* OH-terminated m-HfO₂(1̄11) (terminal OH: 2.3 nm⁻², bridging OH: 2.3 nm⁻²), surface Hf atom (bonded to 6 O, and to O of the adsorbate; 1.5 Å below the adsorbate-free surface's top heavy atom) beside the adsorbed product of the step O-H* + O-MoO2Cl* → (O)2MoO2* + HCl (earlier: MoO2Cl2 binds at O-H and loses Cl as HCl), adsorption density 0.76 nm⁻²: PBEsol ΔSCF on r2SCAN+rVV10 geometries (remark: its lab check passed, but had no case like this; the product may have lower forms; less sure for a transition metal in a compound) Hf 4f7/2 binding energy shift relative to the substrate peak 0.08 eV